{"formula": "rorisite (CaFCl)", "sg": "P4/nmm", "case": "neutral Cl vacancy, 48-atom cell, from the pure elements", "xc": "PBEsol", "formation energy [eV]": 4.46}
{"formula": "MgCd₇Se₆Te₂", "sg": "C2, No. 5", "case": "neutral Li interstitial (Liᵢ), 32-atom cell, μ_i = μ_i(pure element)", "xc": "MACE-MPA-0 (machine-learned potential)", "formation energy [eV]": -0.56}
{"formula": "Ga₆SbAs₅", "sg": "P31m, No. 157", "case": "neutral Cu interstitial (Cuᵢ), 36-atom cell, μ_i = μ_i(pure element)", "xc": "PBEsol", "remark": "doubtful", "formation energy [eV]": 1.58}
{"formula": "Mg2PbSnSe4", "sg": "Pmm2", "case": "neutral Se vacancy (site 2 of 4), 32-atom cell, from the pure elements", "xc": "r2SCAN", "formation energy [eV]": 2.63}
{"formula": "Rb₂PdF₃Cl", "sg": "Amm2, No. 38", "case": "neutral Pd self-interstitial (Pdᵢ), 28-atom cell, μ_i = μ_i(pure element)", "xc": "OFR2", "remark": "doubtful: it includes the strain energy of another functional's geometry", "formation energy [eV]": 1.77}
{"formula": "Y₂Sc₂In₃N₇", "sg": "C2/m, No. 12", "case": "neutral Sc vacancy (V_Sc), 42-atom cell, μ_i = μ_i(pure element)", "xc": "SOGGA11", "remark": "doubtful: it includes the strain energy of another functional's geometry", "formation energy [eV]": 10.39}
{"formula": "MnFe2Rh9", "sg": "P4/mmm", "case": "neutral Fe vacancy, 48-atom cell, from the pure elements", "xc": "r2SCAN", "remark": "not the ground state", "formation energy [eV]": 2.39}
{"formula": "NbPd₅Zn", "sg": "P4/mmm, No. 123", "case": "neutral Pd-on-Zn antisite defect (Pd_Zn), 28-atom cell, μ_i = μ_i(pure element)", "xc": "HSE06", "remark": "doubtful: it includes the strain energy of another functional's geometry", "formation energy [eV]": 2.39}